Formula	Case	Method	Remark	Result
gas-phase dissociation SnH(NMe2)2 → SnH(NMe2) + NMe2	-	CCSD(T)//ωB97X-D3(BJ)	not checked against measurements	bond dissociation energy (BDE) at 0 K 1.01 eV
added Na atom in a-Ti38B25N37	largest-void insertion with ionic relaxation, mean of the per-site values	RPBE on r²SCAN geometries	not checked against measurements; a learned potential made the glass	solution energy with respect to elemental bulk Na 0.65 eV
a-InGaO (In:Ga = 1:5)	Ga atom (bonded to 4 O; 3.49 Å from the defect) at an O vacancy (charge 0; the missing O was bonded to 3 Ga; nearest metals Ga at 1.4 Å, Ga at 1.8 Å, Ga at 2.2 Å, Ga at 3.4 Å and Ga at 3.4 Å)	r²SCAN	such values missed their lab check; a learned potential made the glass	⁷¹Ga quadrupolar coupling constant C_Q 19.7 MHz; asymmetry parameter of the nuclear quadrupole interaction 0.53
a-InZnO (In:Zn = 5:1)	O atom (bonded to 3 In and 1 Zn; 3.82 Å from the defect) at interstitial H (charge -1; as H on metal; nearest metals In at 1.9 Å, In at 1.9 Å, In at 3.2 Å, In at 3.2 Å and In at 3.5 Å)	r²SCAN	such values missed their lab check; a learned potential made the glass; usually not the lowest form at this charge; includes a lasting rearrangement of the glass	NQCC C_Q for ¹⁷O -2.15 MHz; asymmetry parameter of the nuclear quadrupole interaction 0.80